Calculated properties

zinc-blende gallium monophosphide, complex of a Si-for-Ga substitution and a Ga vacancy defect (Si_Ga–Vac_Ga), charge +1, spin 3/2, about Cs symmetry, nucleus: P with 4 Ga at 2.36 to 2.37 Å, 3.79 Å from the atom with the most spin, mean of 2 alike by r2SCAN on HSE06 geometries (remark: the ground state is unsure; the isotropic part lacks core polarization) -> ³¹P Fermi contact hyperfine constant 15.0 MHz, axial hyperfine parameter b of phosphorus-31 (with A∥ = a + 2b) 6.83 MHz
ZB indium monophosphide, In antisite on the P site (In_P), charge 0, spin 1, about C3v symmetry, nucleus: P with 4 In at 2.55 to 2.56 Å, 8.37 Å from the atom with the most spin, mean of 6 alike by HSE06 hybrid DFT (remark: the isotropic part lacks core polarization) -> ³¹P Fermi contact hyperfine constant 8.31 MHz, axial hyperfine parameter b of phosphorus-31 (with A∥ = a + 2b) 3.08 MHz